Boltzmann equation in the hybrid HSE06 predicts that orthorhombic Cu3PdO4 (Cmmm, orthorhombic) (temperature: 300) (remark: without scattering by spins) has an average κL at 300 K (HSE06, BTE) of 65.85 W m⁻¹ K⁻¹, a lowest principal lattice thermal conductivity (LTC) at 300 K from an HSE06 phonon BTE calculation of 49.18 W m⁻¹ K⁻¹ and an anisotropy factor κ_lat(max)/κ_lat(min) at T = 300 K from the BTE with the HSE06 hybrid functional of 1.77.

Boltzmann equation in the hybrid HSE06 gives monoclinic Pt2Ga2O7 (C2/m, monoclinic) (temperature: 300) an average κL at 300 K (HSE06, BTE) of 23.20 W m⁻¹ K⁻¹, a lowest principal lattice thermal conductivity κ_lat at T = 300 K with the HSE06 hybrid functional of 3.67 W m⁻¹ K⁻¹, a HSE06 anisotropy ratio (max/min) of the lattice thermal conductivity at 300 K of 13.8, a HSE06 average phonon linewidth-to-frequency ratio at 300 K of 0.9 % and a wave-like tunneling fraction of κL at 300 K from the Boltzmann transport equation with HSE06 of 1.27 %.

Boltzmann equation in the hybrid HSE06 gives trigonal Ga2Al4O9 (P-3c1, trigonal) (temperature: 300) an average κL at 300 K (HSE06, BTE) of 15.30 W m⁻¹ K⁻¹, a lowest principal lattice thermal conductivity κ_lat at T = 300 K with the HSE06 hybrid functional of 14.4 W m⁻¹ K⁻¹, an anisotropy factor κ_lat(max)/κ_lat(min) at T = 300 K from the BTE with the HSE06 hybrid functional of 1.19, a mean relative phonon linewidth at 300 K (BTE, HSE06) of 1.15 % and a wave-like tunneling fraction of κL at 300 K from the Boltzmann transport equation with HSE06 of 5.32 %.

Boltzmann equation in the hybrid HSE06 gives orthorhombic Ca2HgAsP (Cmc21, orthorhombic) (temperature: 300) an average κL at 300 K (HSE06, BTE) of 0.76 W m⁻¹ K⁻¹, a lowest principal lattice thermal conductivity (LTC) at 300 K from an HSE06 phonon BTE calculation of 0.53 W m⁻¹ K⁻¹, an anisotropy factor κ_lat(max)/κ_lat(min) at T = 300 K from the BTE with the HSE06 hybrid functional of 1.82, a mean relative phonon linewidth at 300 K (BTE, HSE06) of 5.80 % and a wave-like tunneling fraction of κL at 300 K from the Boltzmann transport equation with HSE06 of 24.11 %.